First-principles data

crystal; symmetry; functional; remark; result
monoclinic Pb2Sn2SeS2Te; Cm, monoclinic; HISS; doubtful; electron effective mass 0.17 electron masses
monoclinic In3AlAs4; Pm, monoclinic; CHGNet 0.3.0 (machine-learned potential); -; lowest optical phonon at the zone centre (negative if imaginary) 24.69 cm⁻¹
LaPdGa; P-6m2; optB88-vdW; -; volume 23.0 Å³ per atom
monoclinic TaAsS; P21/c, monoclinic; r2SCAN meta-GGA; -; lowest optical phonon at the zone centre (negative if imaginary) 31.65 cm⁻¹
rhombohedral Ca2ZrPbO6; R3, rhombohedral; SevenNet-0 (machine-learned potential); -; formation energy -2.52 eV per atom
orthorhombic In3PSb2; Imm2, orthorhombic; DFT-LDA; -; elastic Debye temperature 225.7 K
tetragonal CoNiP; P4/nmm, tetragonal; N12; -; volume 10.7 Å³ per atom
tetragonal NaIn3P2Se2; P-4m2, tetragonal; GGA-PBEsol; -; lowest optical phonon at the zone centre (negative if imaginary) 35.21 cm⁻¹
Sc3PdGa5; P-62m; HISS+SOC; -; volume 17.3 Å³ per atom
orthorhombic Ga5PAs4; Imm2, orthorhombic; GFN1-xTB (tight binding); -; lowest optical phonon at the zone centre (negative if imaginary) 54.74 cm⁻¹
Pb3SSeTe; P3m1; r2SCAN meta-GGA; -; calculated band gap 1.01 eV
monoclinic Ba4Cd2Bi3As; Cm, monoclinic; GGA-PBEsol; -; volume 36.7 Å³ per atom